First-principles data

According to r²SCAN, Ag1 O2 Rb1 [Cmcm] has a calculated band gap of 1.46 eV.